With r²SCAN ΔSCF on r²SCAN+rVV10 geometries, we obtain for a surface Hf atom (bonded to H and 6 O; 2.1 Å below the adsorbate-free surface's top heavy atom) beside intact adsorbed AlHMe2 on hydroxylated monoclinic HfO2(-111), with 2.3 terminal OH and 2.3 bridging OH per nm² (coverage 0.76 per nm²) (remark: its lab check passed, but had no case like this; a bond of the surface opens; less sure for a transition metal in a compound) an E$_{B}$(Hf 4f7/2) − E$_{B}$(substrate Hf 4f7/2) of -0.01 eV, a Hf 4f7/2 initial-state shift vs. the substrate line of -0.02 eV and a screening component of the substrate-referenced hafnium 4f7/2 binding-energy shift of 0.01 eV.